Compound, Symmetry, Case, Method, Calculated direct band gap [eV]
C9H8BrNO, P-1, at 2 GPa, PBEsol+D3, 2.754